Formula & Space group & System & Theory & Remark & Result \\
\hline
polar orthorhombic (Pca21) HfO2 with Y on 6.25% of the cation sites and compensating vacancies on 1.56% of the O sites & - & (111) film at -3% biaxial strain, one quasi-random Hf30Y2O63 cell & r2SCAN+rVV10 & - & density 10.478 g/cm³; effective polar phonon frequency 318 cm-1 \\
P21/c monoclinic phase of HfO$_{2}$ with Gd dopants at 6.25% of cation sites and charge-neutralizing O vacancies at 1.56% of sites & - & clamped to the polar phase's (111) plane at +1% biaxial strain, in its own lowest orientation, one quasi-random Hf30Gd2O63 cell & r2SCAN+rVV10 & the monoclinic phase is strongly distorted & density 9.720 g/cm³; effective polar phonon frequency 241 cm-1 \\
P21/c monoclinic phase of ZrO$_{2}$ with Sr dopants at 3.12% of cation sites and charge-neutralizing O vacancies at 1.56% of sites & - & clamped to the polar phase's (001) plane at -2% biaxial strain, in its own lowest orientation, one quasi-random Zr31SrO63 cell & r2SCAN+rVV10 & - & density 5.952 g/cm³; effective polar phonon frequency 360 cm-1 \\
monoclinic (P21/c) HfO2 with La on 12.5% of the cation sites and compensating vacancies on 3.12% of the O sites & - & stress-free, one quasi-random Hf28La4O62 cell & r2SCAN+rVV10 & - & density 9.525 g/cm³; effective polar phonon frequency 319 cm-1 \\
Ni2Si & Pnma & randomly placed Ni vacancies, 12.0 per 100 lattice sites, or 18% of the Ni sites & DFT-PBEsol & - & density 6.82 g/cm³; volume change from the perfect crystal with as many sites (uncertain by 0.5 points or more) -4.6 % \\
lanthanum-doped wurtzite GaN (33.3% of cation sites) & - & stress-free, one quasi-random Ga32La16N48 cell & r2SCAN+rVV10 & - & density 6.301 g/cm³; effective polar phonon frequency (perpendicular to c) 364 cm-1; effective polar phonon frequency (along c) 342 cm-1 \\
lanthanum and fluorine co-doped monoclinic Hf$_{0.5}$Zr$_{0.5}$O$_{2}$ (P21/c) with cation-site and anion-site dopant fractions of 3.12% and 1.56% respectively & - & stress-free, one quasi-random Zr16Hf15LaO63F cell & r2SCAN+rVV10 & - & density 7.855 g/cm³; effective polar phonon frequency 341 cm-1 \\
Mg-Si co-doped wurtzite GaN with 12.5% Mg and 12.5% Si on the cation sites & - & stress-free, one quasi-random Ga36Mg6Si6N48 cell & r2SCAN+rVV10 & - & density 5.415 g/cm³; effective polar phonon frequency (perpendicular to c) 556 cm-1; effective polar phonon frequency (along c) 536 cm-1 \\
polar orthorhombic (Pca21) HfO2 with Cr on 12.5% of the cation sites and compensating vacancies on 3.12% of the O sites & - & stress-free, one quasi-random Hf28Cr4O62 cell & r2SCAN+rVV10 & - & density 9.824 g/cm³; effective polar phonon frequency 309 cm-1 \\
Be-Ti co-doped wurtzite AlN with 8.33% Be and 8.33% Ti on the cation sites & - & stress-free, one quasi-random Al40Be4Ti4N48 cell & r2SCAN+rVV10 & - & density 3.322 g/cm³; effective polar phonon frequency (perpendicular to c) 647 cm-1; effective polar phonon frequency (along c) 564 cm-1 \\
tetragonal Hf$_{0.5}$Zr$_{0.5}$O$_{2}$:Si (P42/nmc, Si at 6.25% of cations) & - & clamped to the polar phase's (111) plane at +3% biaxial strain, in its own lowest orientation, one quasi-random Hf15Zr15Si2O64 cell & r2SCAN+rVV10 & the tetragonal cell is distorted, and is tetragonal only on average & density 7.803 g/cm³; effective polar phonon frequency 267 cm-1 \\
RhAl & Pm-3m & randomly placed Al atoms on Rh sites, 6.1 per 100 lattice sites, or 12% of the Rh sites & DFT-PBEsol & - & density 7.46 g/cm³; volume change from the perfect crystal with as many sites (uncertain by 0.5 points or more) 2.3 % \\
lanthanum-doped wurtzite GaN (16.7% of cation sites) & - & (0001) film at -2% biaxial strain, one quasi-random Ga40La8N48 cell & r2SCAN+rVV10 & - & density 6.407 g/cm³; effective polar phonon frequency (perpendicular to c) 472 cm-1; effective polar phonon frequency (along c) 444 cm-1 \\
solid Zn2(C7H12NS2)4 (C7H12NS2 has SMILES CC1CCN(C(=S)[S-])CC1) & - & molecular crystal, space group P-1, 1 formula unit per primitive cell & rev-vdW-DF2 & - & density 1.505 g/cm³ \\
t-ZrO$_{2}$ (space group P42/nmc) co-doped with 6.25% Y and 3.12% Si on cation sites plus 1.56% compensating V_O per O site & - & stress-free, one quasi-random Zr29Y2SiO63 cell & r2SCAN+rVV10 & - & density 5.922 g/cm³; effective polar phonon frequency 241 cm-1 \\
cation-codoped polar orthorhombic HfO$_{2}$ containing In (3.12% of cation sites) and Ta (3.12% of cation sites) & - & stress-free, one quasi-random Hf30InTaO64 cell & r2SCAN+rVV10 & - & density 10.464 g/cm³; effective polar phonon frequency 310 cm-1 \\
polar o-phase (Pca21) Hf$_{0.5}$Zr$_{0.5}$O$_{2}$ containing uncompensated O vacancies at a site concentration of 3.12% & - & stress-free, one quasi-random Hf16Zr16O62 cell & r2SCAN+rVV10 & - & density 8.257 g/cm³; effective polar phonon frequency 315 cm-1 \\
P21/c monoclinic phase of ZrO$_{2}$ with Al dopants at 6.25% of cation sites and charge-neutralizing O vacancies at 1.56% of sites & - & clamped to the polar phase's (001) plane at -2% biaxial strain, in its own lowest orientation, one quasi-random Zr30Al2O63 cell & r2SCAN+rVV10 & - & density 5.827 g/cm³; effective polar phonon frequency 355 cm-1 \\
tetragonal (P42/nmc) ZrO2 with Co on 3.12% of the cation sites and compensating vacancies on 1.56% of the O sites & - & stress-free, one quasi-random Zr31CoO63 cell & r2SCAN+rVV10 & - & density 6.040 g/cm³; effective polar phonon frequency 209 cm-1 \\
wurtzite AlN with 2.08% Hf on the cation sublattice and 2.08% C on the anion sublattice & - & stress-free, one quasi-random Al47HfCN47 cell & r2SCAN+rVV10 & - & density 3.495 g/cm³; effective polar phonon frequency (perpendicular to c) 674 cm-1; effective polar phonon frequency (along c) 579 cm-1 \\
solid C12H32GeN4 (SMILES CC(C)[NH][Ge]([NH]C(C)C)([NH]C(C)C)[NH]C(C)C) & - & molecular crystal, space group C2, 1 formula unit per primitive cell, hypothetical packing copied from the Si analogue & rev-vdW-DF2 & - & density 1.245 g/cm³; lattice constant along the unique axis 5.014 Å \\
tetragonal (P42/nmc) Hf0.5Zr0.5O2 with Y on 18.8% of the cation sites and compensating vacancies on 4.69% of the O sites & - & stress-free, one quasi-random Hf13Zr13Y6O61 cell & r2SCAN+rVV10 & the tetragonal cell is distorted, and is tetragonal only on average; nearer to cubic than to tetragonal & density 7.703 g/cm³; effective polar phonon frequency 256 cm-1 \\
indium-doped wurtzite AlN (16.7% of cation sites) & - & (0001) film at +3% biaxial strain, one quasi-random Al40In8N48 cell & r2SCAN+rVV10 & - & density 3.993 g/cm³; effective polar phonon frequency (perpendicular to c) 582 cm-1; effective polar phonon frequency (along c) 547 cm-1 \\
copper (Cu) & No. 225 & hydrogen atoms inserted at random interstitial positions, 2.9 per 100 lattice sites & DFT-PBEsol & - & density 9.28 g/cm³; volume change from the perfect crystal with as many sites (uncertain by 0.5 points or more) 1.0 % \\
polar orthorhombic (Pca21) ZrO2 with Sc on 3.12% of the cation sites and Cl on 1.56% of the anion sites & - & stress-free, one quasi-random Zr31ScO63Cl cell & r2SCAN+rVV10 & - & density 5.954 g/cm³; effective polar phonon frequency 302 cm-1 \\
wurtzite Al$_{0.75}$Sc$_{0.25}$N doped with Zn on 6.25% of cation sites and charge-compensated by vacancies on 2.08% of the N sites & - & stress-free, one quasi-random Al33Sc12Zn3N47 cell & r2SCAN+rVV10 & - & density 3.464 g/cm³; effective polar phonon frequency (perpendicular to c) 609 cm-1; effective polar phonon frequency (along c) 520 cm-1 \\
Mg-Zr co-doped wurtzite AlN with 16.7% Mg and 16.7% Zr on the cation sites & - & (0001) film at -2% biaxial strain, one quasi-random Al32Mg8Zr8N48 cell & r2SCAN+rVV10 & - & density 3.788 g/cm³; effective polar phonon frequency (perpendicular to c) 613 cm-1; effective polar phonon frequency (along c) 519 cm-1 \\
solid In(C9H19N)(C3HF6O)3 (C9H19N has SMILES CC1(C)CCCC(C)(C)N1, C3HF6O has SMILES [O-]C(C(F)(F)F)C(F)(F)F) & - & molecular crystal, space group P21/c, 4 formula units per primitive cell & rev-vdW-DF2 & - & density 1.901 g/cm³; lattice constant along the unique axis 11.305 Å; lowest optical phonon wavenumber at Γ 15 cm-1 \\
wurtzite GaN with Ca on 25% of the cation sites and Ti on 25% of the cation sites & - & stress-free, one quasi-random Ga24Ca12Ti12N48 cell & r2SCAN+rVV10 & - & density 4.566 g/cm³; effective polar phonon frequency (perpendicular to c) 501 cm-1; effective polar phonon frequency (along c) 440 cm-1 \\
wurtzite AlN with Zn on 16.7% of the cation sites and Zr on 16.7% of the cation sites & - & (0001) film at -3% biaxial strain, one quasi-random Al32Zn8Zr8N48 cell & r2SCAN+rVV10 & - & density 4.397 g/cm³; effective polar phonon frequency (perpendicular to c) 597 cm-1; effective polar phonon frequency (along c) 507 cm-1 \\
Zn-Ti co-doped wurtzite GaN with 4.17% Zn and 4.17% Ti on the cation sites & - & stress-free, one quasi-random Ga44Zn2Ti2N48 cell & r2SCAN+rVV10 & - & density 6.034 g/cm³; effective polar phonon frequency (perpendicular to c) 549 cm-1; effective polar phonon frequency (along c) 524 cm-1 \\
tetragonal ZrO$_{2}$:Sn (P42/nmc, Sn at 18.8% of cations) & - & stress-free, one quasi-random Zr26Sn6O64 cell & r2SCAN+rVV10 & - & density 6.269 g/cm³; effective polar phonon frequency 188 cm-1 \\